{"compound": "Hg3Bi4Sb2", "space_group": "C2/c", "method": "r²SCAN", "ΔEf [eV/atom]": 0.04}
{"compound": "MgZn2As2", "space_group": "P-3m1", "method": "HSE06+D3", "ΔEf [eV/atom]": -0.43}
{"compound": "Fe11Si5", "space_group": "Pm-3m", "method": "r²SCAN", "ΔEf [eV/atom]": -0.17}
{"compound": "Ni16Sn15AsO48", "space_group": "R3", "method": "r2SCAN+U", "ΔEf [eV/atom]": -1.59}
{"compound": "Ba3GaO5", "space_group": "I4/mcm", "method": "r²SCAN", "ΔEf [eV/atom]": -2.52}
{"compound": "Ti4CN2", "space_group": "Cmcm", "method": "r²SCAN", "ΔEf [eV/atom]": -1.43}
{"compound": "YRhGa", "space_group": "Pnma", "method": "r²SCAN", "ΔEf [eV/atom]": -0.94}
{"compound": "La3AlGe", "space_group": "Pmc21", "method": "r²SCAN", "ΔEf [eV/atom]": -0.60}
{"compound": "Pb7Bi4Se13", "space_group": "C2/m", "method": "r2SCAN+rVV10", "ΔEf [eV/atom]": -0.57}
{"compound": "Sc3SbTe2", "space_group": "Cmcm", "method": "r2SCAN+rVV10", "ΔEf [eV/atom]": -1.32}
{"compound": "SrPbCdO4", "space_group": "P2/m", "method": "HSE", "ΔEf [eV/atom]": -1.50}
{"compound": "Ca12OsV7O32", "space_group": "P1", "method": "r²SCAN", "ΔEf [eV/atom]": -2.96}
{"compound": "Pb11BeSn4Te16", "space_group": "P1", "method": "HSEsol", "ΔEf [eV/atom]": -0.37}
{"compound": "MoPt2-type WPt2", "method": "r²SCAN", "ΔEf [eV/atom]": -0.35}
{"compound": "AgGe15Te8Se8", "space_group": "P1", "method": "r²SCAN", "ΔEf [eV/atom]": -0.09}
{"compound": "Ag2MgO4", "space_group": "I41/a", "method": "r²SCAN", "ΔEf [eV/atom]": -0.86}